Calculated properties

| Compound | Symmetry | Case | Functional | Remark | Result |
|---|---|---|---|---|---|
| InAl5PAs5 | Pmm2 | at 2 GPa | N12 | - | calculated VBM–CBM gap 1.31 eV |
| β-wolfram | - | +1.5% biaxial strain in the (001) plane, other dimensions held | DFT (PBEsol) | - | wavenumber of the lowest-lying optical phonon at the Brillouin zone centre (negative if imaginary) 93.36 cm^-1 |
| Cd5ZnSe4Te2 | #8 | - | DFT (PBEsol) | - | cell volume per atom 29.0 Å^3/atom |
| SrPdGa3 | #107 | - | r2SCAN-L | - | cell volume per atom 20.7 Å^3/atom |
| Zr3PtAl3Si2 | #189 | - | r2SCAN meta-GGA | - | average DOS within approximately ±0.2 eV of the Fermi level 0.785 states/eV per atom |
| HfSnSe2Te2 | C2/m | +2% biaxial strain in the (100) plane | rVV10 | - | calculated VBM–CBM gap 0.00 eV |
| SrLu2S2H4 | #139 | - | HSE06 hybrid DFT | - | calculated VBM–CBM gap 1.22 eV |
| LiLuC2O6 | #148 | - | r2SCAN meta-GGA | - | static dielectric constant ε0 10.7 |
| La2AgSi3 | #187 | - | HSE06 hybrid DFT | doubtful: it includes the strain energy of another functional's geometry | formation energy per atom -0.65 eV/atom |
| Sn4S6TeSe | #6 | - | SCAN+rVV10 | - | formation energy per atom -0.40 eV/atom |
| C5N4 | #161 | - | PBEsol+D3(BJ) | - | cell volume per atom 13.4 Å^3/atom |
| NbZrSnSe6 | R3 | - | rVV10 | - | cell volume per atom 26.1 Å^3/atom |
| Ga5PAs4 | I-4 | - | DFT-LDA | - | transverse elastic wave velocity in the polycrystal 3.037 km s⁻¹; Debye temperature from elastic constants 359.7 K |
| TaW2N3 | P4/mmm | - | HSE06 hybrid DFT | - | cell volume per atom 11.7 Å^3/atom |
| KNa4Cl5 | R-3m | - | HSE06 hybrid DFT | - | calculated VBM–CBM gap 6.35 eV |
| GaInNAs | Pmn21 | -1% biaxial strain in the (001) plane | optB88-vdW | - | cell volume per atom 19.2 Å^3/atom |
| CeHCl2 | P63/mmc | - | DFT-LDA | - | formation energy per atom -1.83 eV/atom |
| Ag2Cu2TiTe4 | #121 | +0.75% biaxial strain in the (001) plane | r2SCAN0 | - | cell volume per atom 27.0 Å^3/atom |
| Cs4OI2 | #139 | - | DFT (PBEsol) | doubtful | direction-averaged optical dielectric constant 3.132; directionally averaged long-wavelength refractive index 1.770 |
| CuAlGaO4 | Imma | - | HSE06 hybrid DFT | - | net spin moment 0.14 μB per atom |
| Ti6Fe4ZnIn | #139 | - | r2SCAN meta-GGA | - | calculated VBM–CBM gap 0.00 eV |
| Ni2AgGa | #139 | - | r2SCAN meta-GGA | without LO-TO splitting | ω_max(Γ) 248 cm^-1 |
| Cd5OSe4 | #119 | on the lattice of Cd5OS4 | HSE06 hybrid DFT | - | calculated minimum direct energy gap 1.445 eV |
| YTeCl | #129 | - | vdW-DF2 | - | cell volume per atom 27.5 Å^3/atom |
| LuBiV2O8 | #119 | - | HSE06 hybrid DFT | doubtful: it includes the strain energy of another functional's geometry | E_mix (ref. BiVO4 and LuVO4, both I41/amd) 9.327 meV atom⁻¹ |
| BeCdGe2As4 | I-4 | - | TASK | - | hole effective mass (harmonic mean over directions) 0.164 mₑ |
| Cu2Al | #139 | - | HSE06 hybrid DFT | - | average DOS within approximately ±0.2 eV of the Fermi level 0.181 states/eV per atom; Fermi velocity averaged over the Fermi surface 13.32 10⁵ m/s |
| GaAlTeS | P3m1 | -1.6% biaxial strain in the (0001) plane | DFT-LDA | - | cell volume per atom 24.5 Å^3/atom |
| La2SnSe | R-3m | - | DFT (PBEsol) | - | product of resistivity and electron mean free path, averaged over directions 43.90 10⁻¹⁶ Ω m²; in-plane ρ0 × λ (⊥ c) 36.02 10⁻¹⁶ Ω m²; ρλ along the c-axis 77.98 10⁻¹⁶ Ω m²; Poisson's ratio (Hill) 0.317; isotropic aggregate VP 3.780 km s⁻¹; transverse elastic wave velocity in the polycrystal 1.958 km s⁻¹ |
| LaScS2 | P4/mmm | - | DFT (PBEsol) | - | average DOS within approximately ±0.2 eV of the Fermi level 0.635 states/eV per atom; Fermi velocity averaged over the Fermi surface 5.678 10⁵ m/s; G_Hill 39.50 GPa; VRH Young's modulus 103.8 GPa; elastic tensor component C11 143.8 GPa; elastic tensor component C12 108.6 GPa |
| FeIn | #221 | - | DFT (PBEsol) | - | formation energy per atom 0.29 eV/atom |
| 2H delafossite AuAlO2 | - | - | GAM | - | cell volume per atom 11.8 Å^3/atom |